Calculated properties

Compound, Symmetry, Case, Theory, Remark, Result
TaTiSi₂, -, "film with its surfaces parallel to the (112̄0) planes, about 7 Å thick ({110} on the underlying cubic axes), with Al for the outermost Si", vdW-DF-cx, -, vacuum work function 3.79 eV
Ga₆AlAsSb₆, "Imm2, No. 44", "neutral aluminum on the antimony site (Al_Sb) (site 2 of 3), 28-atom cell, from the pure elements", MS-PBEl, doubtful: it includes the strain energy of another functional's geometry, formation energy E_f 1.46 eV
ZrAuGe₂, "C2/m, No. 12", -, r2SCAN meta-GGA, -, electronic density of states near the Fermi level (within about 0.4 eV) 0.420 states/eV per atom
NbTi₂SiC₄, "P3m1, No. 156", "substitutional nitrogen impurity at the carbon site (N_C) (next to 3 Si and 1 Ti), 1 in 16", DFT (PBEsol), -, electronic density of states near the Fermi level (within about 0.4 eV) 0.377 states/eV per atom